First-principles data

| formula | symmetry | theory | remark | energy of mixing from CaCoC and CaCoB in the P4/nmm structure [meV/atom] |
|---|---|---|---|---|
| Ca₄Co₄B₃C | I4mm | OFR2 | doubtful: it includes the strain energy of another functional's geometry | 2.512 |